DFT results

Within ωB97M-V//r2SCAN+rVV10, the etch step *InF + F2(g) → *InF-F + F (on 1 As), where F is shared with In (F2 splitting its F-F bond; once the site has reacted with 1 F2) on clean InAs(110) (simulation cell with a 1.57 nm² cross-section parallel to the surface) (remark: not checked against measurements; a barrierless path may exist; a higher saddle may lie on the way; a lower path may exist; the saddle covers only a later part of the step) is found to have an activation energy referenced to the starting configuration of the path of 0.23 eV and a transition-state energy relative to the separated reactants of -5.52 eV.
Within r2SCAN+rVV10, the reaction O-H* + Si3H8 → O-SiH2(SiH3)* + SiH4 (first ligand exchange) on non-crystalline SiO2 bearing 4.1 surface OH groups per nm² (calculated in a cell of 1.45 square nanometers) (remark: this method missed its lab check on barriers; one patch of a glass that a learned potential made) is found to have an E_a (from the adsorbed state) of 1.86 eV, a transition-state energy relative to the separated reactants of 1.19 eV, a reverse energy barrier from the product state before desorption of 2.45 eV and an overall activation energy (maximum energy increase from any state to any later state, including desorption) of 1.86 eV.
Within HSE06-D3(BJ)//r2SCAN+rVV10, the etch step (*Ge)Si(OH)3 + HF(g) → *GeH + SiF(OH)3(g) (HF breaking the last Si-Ge back bond) on Ge(111), with one H on each top Ge atom (1.25 nm² cell) (remark: r2SCAN+rVV10 missed its lab check on barriers) is found to have an energy barrier from the adsorbed reactants to the transition state of 1.70 eV, a transition-state energy relative to the separated reactants of 1.21 eV and a backward activation energy E_a,b (adsorbed products as reference) of 2.41 eV.
The reaction H* + H* → H2(g) (recombinative desorption) at neighbouring atoms of two dimers in one row (Ge-H and Si-H) on hydrogen-passivated germanium (001) surface with 2×1 periodicity (cell cross-section 2.56 nm² parallel to the surface) was studied in r2SCAN+rVV10 (remark: this method missed its lab check on barriers), where its activation energy barrier (E_a) equals 1.99 eV, its energy barrier of the reverse surface reaction, from adsorbed products equals 0.05 eV and its overall activation energy, largest rise from any state to a later one, with desorption included equals 1.99 eV.
The reaction O-H* + O-SnMe(NMe2)2* → (O)2SnMe(NMe2)* + HNMe2 (later ligand exchange; following O-H* + SnMe(NMe2)3 → O-SnMe(NMe2)2* + HNMe2; the grafted Sn is bonded to one O and one OH of the surface) on hydroxylated rutile-phase SnO2(110) bearing 4.7 terminal and 4.7 bridging OH groups per nm² (cell cross-section 1.29 nm² parallel to the surface) was studied in rev-vdW-DF2//r2SCAN+rVV10 (remark: r2SCAN+rVV10 missed its lab check on barriers; sensitive to the slab's thickness), where its activation energy barrier (E_a) equals 0.32 eV.
The ligand transfer O* + CCl4 → O-CCl3* + Cl*, which hands Cl to a top W atom (originally bonded to 5 O) on bare (001) surface of monoclinic WO3 (simulation cell with a 1.08 nm² cross-section parallel to the surface) was studied in r2SCAN+rVV10 (remark: not checked against measurements; the saddle may be that of another motion), where its intrinsic activation energy (relative to the adsorbed reactant) equals 1.23 eV, its transition-state energy relative to the separated reactants equals 0.66 eV, its backward reaction barrier equals 1.56 eV and its overall activation energy, taken as the largest climb from any state to a later one equals 1.23 eV.
The reaction O-In(acac)2* + H2O → O-In(OH)(acac)* + Hacac (co-reactant's ligand exchange; following O-H* + In(acac)3 → O-In(acac)2* + Hacac; the grafted In is bonded to one O and one OH of the surface) on hydroxylated In2O3 (bixbyite) (111), 3.4 bridging OH/nm^2 (cell cross-section 1.78 nm² parallel to the surface) was studied in r2SCAN+rVV10 (remark: this method missed its lab check on barriers; a higher saddle may lie on the way; a lower path may exist; the barrier may be largely the molecule's release from another site), where its activation barrier from the adsorbed state equals 1.44 eV, its transition-state energy relative to the separated reactants equals 0.13 eV, its energy barrier of the reverse surface reaction, from adsorbed products equals 0.38 eV and its overall activation energy, largest rise from any state to a later one, with desorption included equals 2.57 eV.
Within RPBE//r2SCAN+rVV10, the reaction Me* → CH2* + H* (ligand's decomposition on a metal; following CH4 → Me* + H) on bare Cu(111) (0.88 nm² cell) is found to have an activation energy barrier (E_a) of 1.46 eV and a backward reaction barrier of 0.50 eV.
Within r2SCAN on r2SCAN+rVV10 geometries, the reaction Zr-O + H2 → Zr-H + H-O of one molecule with one Zr-O bond in Zr2Al2O7 in the amorphous state (at one 2 Å bond selected for low product energy, attacked Zr coordinated by 6 O, leaving O by 3 Zr, Zr–O–Zr angles of 103° and 126° to the breaking bond) (remark: barely checked against measurements; a learned potential made the glass; other bonds change too; probably about 0.2 eV too low, to judge by coupled cluster on molecules; the search is unsure in glasses with a metal; includes the molecule's move from another atom, where it may react more easily; the attacked bond doesn't fully break) is found to have an E_act with respect to the molecule's most favorable state next to the bond of 0.60 eV.
The reaction H2S(g) → SH* + H* (dissociative adsorption; SH goes to the In atom and H to the P atom) at two bonded surface atoms (bare In and bare P) on clean (2×2)-reconstructed InP(111)A surface (cell cross-section 1.80 nm² parallel to the surface) was studied in RPBE//r2SCAN+rVV10 (remark: r2SCAN+rVV10 missed its lab check on barriers), where its activation barrier from the adsorbed state equals 0.48 eV, its transition-state energy relative to the separated reactants equals 0.43 eV and its backward reaction barrier equals 1.03 eV.
Within r2SCAN on r2SCAN+rVV10 geometries, the reaction Si-H + NH3 → Si-NH2 + H2 of one molecule with one Si-H bond in hydrogenated amorphous silicon, with 10% H (modelled as H12Si108) (at one 1.5 Å bond picked for a low transition state, with the attacked Si bonded to H at 1.50, Si at 2.32, Si at 2.36 and Si at 2.37 Å, and the leaving H to 1 Si) (remark: barely checked against measurements; a learned potential made the glass; probably about 0.2 eV too low, to judge by coupled cluster on molecules; the highest of 2 saddles) is found to have an E_act with respect to the molecule's most favorable state next to the bond of 0.86 eV.
The reaction O-H* + O-SiH3* → (O)2SiH2* + H2 (later ligand exchange; following O-H* + SiH3(NiPr2) → O-SiH3* + HNiPr2; the grafted Si is bonded to one O of the surface) on hydroxylated monoclinic HfO2 (001) with a bridging OH density of 7.6 nm⁻² (calculated in a cell of 1.06 square nanometers) was studied in r2SCAN+rVV10 (remark: this method missed its lab check on barriers; may be largely strain), where its reaction barrier equals 0.82 eV and its reverse energy barrier from the product state before desorption equals 0.74 eV.
The reaction N2H4 → NH2* + NH2* (dissociative adsorption) on bare Au(111) (1.16 nm² cell) was studied in rev-vdW-DF2//r2SCAN+rVV10 (remark: r2SCAN+rVV10 missed its lab check on barriers), where its activation barrier from the adsorbed state equals 1.40 eV, its transition-state energy relative to the separated reactants equals 0.66 eV and its backward reaction barrier equals -0.02 eV.
Within ωB97M-V//r2SCAN+rVV10, the etch step CH2F2(g) → CH2 (on 2 O) + 2 F (each on 1 Ti), with the surface's Ti-O and Ti-O parted (CH2F2 breaking its C-F bond) on bare anatase TiO2(001) (simulation cell with a 1.28 nm² cross-section parallel to the surface) (remark: not checked against measurements; the surface is metastable, as it has a lower form) is found to have an intrinsic activation energy (relative to the adsorbed reactant) of 0.76 eV, a transition-state energy relative to the separated reactants of 0.06 eV, a backward reaction barrier of 4.35 eV and an overall activation energy, taken as the largest climb from any state to a later one of 0.76 eV.
The reaction H2(g) + Cl* → H* + HCl(g) (exchange with a surface group; the molecule's H atom bonds to the surface group's Cl atom, and the rest of the molecule stays on the surface) at a surface Ga atom on otherwise clean GaAs(111)A-2×2 (a neighbouring As bears H, 1.66 nm² cell) was studied in RPBE//r2SCAN+rVV10 (remark: not checked against measurements), where its activation barrier, largest rise from a minimum to a saddle equals 1.05 eV, its transition-state energy relative to the separated reactants equals 1.08 eV, its reverse activation barrier with an intermediate as starting state equals 0.54 eV and its overall activation energy, largest rise from any state to a later one, with desorption included equals 1.08 eV.
The reaction Ga(CH3)3(g) + NH2* → NH(Ga(CH3)2)* + CH4(g) (exchange with a surface group; the two bonds swap partners) at a surface In atom on otherwise clean InN(10-10) (a neighbouring N bears H, 1.61 nm² cell) was studied in rev-vdW-DF2//r2SCAN+rVV10 (remark: not checked against measurements; a barrierless path may exist; a higher saddle may lie on the way; a lower path may exist; the surface rearranged as it relaxed), where its activation barrier from the adsorbed state equals 2.20 eV, its transition-state energy relative to the separated reactants equals 0.58 eV and its energy barrier of the reverse surface reaction, from adsorbed products equals 1.58 eV.
Within HSE06-D3(BJ)//r2SCAN+rVV10 with a ωB97M-V cluster correction, the etch step (*Si)SiI3 + I(g) → *Si• + SiI4(g) (I• breaking the last Si-Si back bond; once the site has reacted with 2 HI) on Si(111) covered by 1 ML H (one per top Si atom) (simulation cell with a 1.15 nm² cross-section parallel to the surface) (remark: r2SCAN+rVV10 missed its lab check on barriers; its electronic state is in doubt; other bonds change too; semilocal DFT tends to lower or remove radicals' barriers; the path was followed in a higher electronic state) is found to have an intrinsic activation energy (relative to the adsorbed reactant) of 1.46 eV and a transition-state energy relative to the adsorbed products of 2.77 eV.
Within RPBE//r2SCAN+rVV10, the etch step *AlF2 + *N + HF(g) + H2O(g) → *AlF2-F + *N-H + H2O(g) (HF splitting its H-F bond over AlF2 and N, with H2O as the proton's relay) on AlN(0001), with three F for every four top Al atoms (computational cell spanning 1.00 nm² in the surface plane) (remark: not checked against measurements; a barrierless path may exist; a higher saddle may lie on the way; a lower path may exist; the polar slab has an unscreened field; the saddle covers only a later part of the step) is found to have an energy barrier from the adsorbed reactants to the transition state of 2.62 eV and a transition-state energy relative to the separated reactants of -0.25 eV.
The ligand transfer F* + BCl3 → Cl* + BFCl2, which hands Cl to a top Ga atom (originally bonded to 3 F and 2 O) on fluorinated β-Ga2O3 (010) surface with an F coverage of 11.6 nm⁻² (simulation cell with a 1.37 nm² cross-section parallel to the surface) was studied in HSE06-D3(BJ)//r2SCAN+rVV10 (remark: r2SCAN+rVV10 missed its lab check on barriers; no saddle was found; the ligand ends on another atom; the surface is metastable, as it has a lower form), where its intrinsic activation energy (relative to the adsorbed reactant) equals 0.50 eV.
Within rev-vdW-DF2//r2SCAN+rVV10, the reaction N-H* + Sn(iPr)(NMe2)3 → N-Sn(iPr)(NMe2)2* + HNMe2 (first ligand exchange) on β-Si3N4(0001) surface with 6.0 NH2/nm² and 6.0 NH/nm² (calculated in a cell of 1.50 square nanometers) (remark: r2SCAN+rVV10 missed its lab check on barriers) is found to have an E_a (from the adsorbed state) of 1.08 eV, a transition-state energy relative to the separated reactants of 0.25 eV and a reverse energy barrier from the product state before desorption of 0.27 eV.
The ligand transfer O* + COCl2 → O-COCl* + Cl*, which hands Cl to a top Zr atom (originally bonded to 6 O) on bare (-111) surface of monoclinic ZrO2 (simulation cell with a 1.33 nm² cross-section parallel to the surface) was studied in ωB97M-V//r2SCAN+rVV10 (remark: not checked against measurements; a lower path may exist), where its intrinsic activation energy (relative to the adsorbed reactant) equals 0.20 eV, its transition-state energy relative to the separated reactants equals -0.71 eV, its backward reaction barrier equals 2.36 eV and its overall activation energy, taken as the largest climb from any state to a later one equals 0.20 eV.
Within ωB97M-V//r2SCAN+rVV10, the reaction TiCl3* → TiCl2* + Cl* (further dissociation; following TiCl4 → TiCl3* + Cl*; the grafted Ti is bonded to two O of the surface) on bare wurtzite ZnO(10-10) (1.34 nm² cell) (remark: not checked against measurements) is found to have an activation energy barrier (E_a) of 0.39 eV and a backward reaction barrier of 1.09 eV.
The ligand transfer F* + NbCl5 → Cl* + NbFCl4, which hands Cl to a top Zn atom (originally bonded to 5 F) on ZnF2(110) (1.65 nm² cell) was studied in rev-vdW-DF2//r2SCAN+rVV10 (remark: r2SCAN+rVV10 missed its lab check on barriers; a higher saddle may lie on the way; a lower path may exist; the saddle may be that of another motion), where its intrinsic activation energy (relative to the adsorbed reactant) equals 0.57 eV, its transition-state energy relative to the separated reactants equals -0.78 eV and its transition-state energy relative to the adsorbed products equals 0.63 eV.
Within ωB97M-V//r2SCAN+rVV10, the ligand transfer O* + POCl3 → O-POCl2* + Cl*, which hands Cl to a top Mg atom (originally bonded to 5 O) on clean MgO(100) (simulation cell with a 1.41 nm² cross-section parallel to the surface) (remark: not checked against measurements; a lower path may exist) is found to have an activation energy referenced to the starting configuration of the path of 0.41 eV, a transition-state energy relative to the separated reactants of -0.35 eV, a backward reaction barrier of 1.51 eV and an overall activation energy, taken as the largest climb from any state to a later one of 0.41 eV.